Simulation summary

Crystal; System; Functional; Remark; Computed doping-induced change in the separation of the host-like conduction and valence band edges [eV]
Lu-doped InGaZnO4 (R3m, 25% of Ga sites substituted, 3.1×10²¹ cm⁻³); layered Ga/Zn ordering, periodically repeated neutral impurities, r2SCAN lattice of the pure host crystal, spin-orbit coupling not included; DFT (r2SCAN); the same calculation in HSE06 missed its lab check; 0.173